At the GGA-PBEsol level, rubidium rhodium telluride (RbRhTe2) (#166) shows a bulk modulus B_0 of 45 GPa.
At the r2SCAN+D3(BJ) level, radium magnesium calcium selenide (Ra2MgCaSe4) (#10) (remark: doubtful) shows an average electron effective mass of 0.43 m_0.